Calculated properties

Be5P4F10 [#115], element: P
functional: an NMR calculation (GIPAW in r2SCAN-L)
largest span Ω of the ³¹P shielding tensor: 425 ppm

Tl2SiF6 [#225]
functional: r2SCAN+rVV10
net magnetic moment μ: 0.00 μB per atom

Mg2BeTeSe2 [#44], temperature: 300
functional: Boltzmann equation in r2SCAN+rVV10
mean κ_lat at T = 300 K obtained by solving the phonon Boltzmann equation with r2SCAN force constants: 16.72 W m⁻¹ K⁻¹
κ_lat along the lowest-conductivity axis (T = 300 K, r2SCAN+rVV10): 14.6 W m⁻¹ K⁻¹
κL,max/κL,min at 300 K (r2SCAN, BTE): 1.40
mean fractional phonon linewidth at T = 300 K from r²SCAN Boltzmann transport calculations: 0.59 %
relative coherence contribution to the lattice thermal conductivity at 300 K (BTE, r2SCAN): 0.41 %

Li6Cd5SnSb4(210) surface [#82]
functional: r2SCAN
specific surface energy: 0.46 J/m²

Na2SnGeBr6 [#146]
functional: DD-r2SCANH with spin-orbit coupling
calculated VBM–CBM gap: 3.92 eV

CsKAs(10-11) surface [#194]
functional: r2SCAN+rVV10
remark: may be polar
specific surface energy: 0.25 J/m²

Rb2CuTaTe4 [#70]
functional: r2SCAN+rVV10
formation energy per atom: -0.74 eV/atom

K4Pt3S5(0001) surface [#193]
functional: r2SCAN
remark: may be polar
specific surface energy: 0.23 J/m²

Na3BiSe3 [#62]
functional: DD-r2SCANH with spin-orbit coupling
calculated VBM–CBM gap: 2.64 eV

AgMn4O8 [Cm]
functional: HSE06
calculated VBM–CBM gap: 1.57 eV

Li6C3Br2 [#139]
functional: HSE06
calculated smallest direct gap: 2.66 eV
volumetric mass density: 2.35 g/cm³
ΔE vs. competing phases: 73 meV/atom

Zn2MnO3 [#36]
functional: HSE06
calculated smallest direct gap: 1.98 eV
volumetric mass density: 5.21 g/cm³
ΔE vs. competing phases: 11 meV/atom

ScNiC2 [#129]
functional: r2SCAN
net magnetic moment μ: 0.00 μB per atom

FePd4(121) surface [#87]
functional: r2SCAN
specific surface energy: 1.52 J/m²

LiInTe2 [Pmc21]
functional: GW (G₀W₀@r2SCAN)
calculated VBM–CBM gap: 2.24 eV
experimental value: LiInTe2 (tetragonal, I-42d): band gap = 1.5 eV (direct)

LaAlN2 [#14]
functional: HSE06
volume: 14.7 Å³ per atom